Computed values

formula  space group  method  remark  result
Yb2ScTaO6  P21/c  DFT (r2SCAN)  -  hull distance 13 meV/atom; E<sub>coh</sub> per atom 6.79 eV per atom; ρ<sub>calc</sub> 9.11 g/cm³; E<sub>form</sub> (SOC) -3.476 eV per atom
rhombohedral Au1 C1 Ti2  R-3m  DFT (r2SCAN)  -  CIELAB lightness L* 72; colour parameter a* -8; CIE 1976 b* coordinate 1; metric chroma C*<sub>ab</sub> 8
orthorhombic Pr2 S5 U1  Pnma  DFT (r2SCAN)  -  Pr 5d electron count per atom (filled states) 1.8; U 6d electron count per atom (filled states) 2.3; U 5f electron count per atom (filled states) 2.8; VBM-referenced center of mass of the occupied U 5f partial DOS -1.00 eV; S 3p electron count per atom (filled states) 4.6; VBM-referenced center of mass of the occupied S 3p partial DOS -3.12 eV
monoclinic Cu5 F14 Sr2  C2/c  r2SCAN+U  -  average volume per atom 12.3 Å^3/atom
rhombohedral Bi1 La1 Te1 Y1  R3m  r2SCAN+rVV10  -  spectral width of the hyperbolic regime 0.00 eV; mean ε2 over 800–2500 nm (interband only, no Drude term) 1.3
rhombohedral C3 O1 S4 Sc8  R-3m  DFT (r2SCAN)  metallic, and in good metals electrons carry most of the heat  Pugh's ratio B/G 1.36; longitudinal speed of sound 8.39 km/s; transverse acoustic velocity 5.11 km/s; average acoustic velocity 5.65 km/s; Debye temperature (Θ<sub>D</sub>) 683 K; minimum lattice thermal conductivity 1.7 W m⁻¹ K⁻¹
rhombohedral La3 O8 Pu1 Rb4  R-3m  DFT (r2SCAN)  -  μ<sub>0M</sub> 0.19 T
UIr2Si2  I4/mmm  DFT (r2SCAN)  -  average volume of uranium atoms by Bader partitioning 19.4 Å^3; average volume of iridium atoms by Bader partitioning 20.1 Å^3; average volume of silicon atoms by Bader partitioning 11.5 Å^3
rhombohedral Fe8 Mn1 Ta3  R3m  DFT (r2SCAN)  -  PDOS(E<sub>F</sub>) of tantalum 5d orbitals per eV per atom of Ta 0.76; PDOS(E<sub>F</sub>) of manganese 3d orbitals per eV per atom of Mn 0.18; PDOS(E<sub>F</sub>) of iron 3d orbitals per eV per atom of Fe 0.43
rhombohedral In3 Mn1 Na3 O8  R-3m  r2SCAN+U  -  VB1–VB2 splitting in the spin channel of the VBM 0.00 eV
monoclinic C2 N1 Se3 Zr6  C2/m  DFT (r2SCAN)  -  average volume per atom 16.5 Å^3/atom
orthorhombic Bi2 Ni1 O8 Sb1  Cmmm  r2SCAN+U  -  total magnetic moment per atom 0.00 μB per atom
monoclinic Cu2 O8 Ti3  C2/m  hybrid DFT (HSE06)  -  size of the largest magnetic moment inside any copper atomic sphere 0.76 μB
NbVGa  Imma  DFT (r2SCAN)  -  Ga 4p electron count per atom (filled states) 2.5; occupied Ga 4p band center relative to the Fermi level -3.15 eV
tetragonal Ag1 La1 Pd1 Si2  I-4m2  DFT (r2SCAN)  -  reflectance (λ = 450 nm) 44 %; reflectance (λ = 550 nm) 43 %; reflectance (λ = 633 nm) 47 %; reflectance (λ = 650 nm) 48 %
Li3BS3  Pnma  DFT (r2SCAN)  -  average volume of lithium atoms by Bader partitioning 3.8 Å^3; average volume of boron atoms by Bader partitioning 4.7 Å^3; average volume of sulfur atoms by Bader partitioning 36.7 Å^3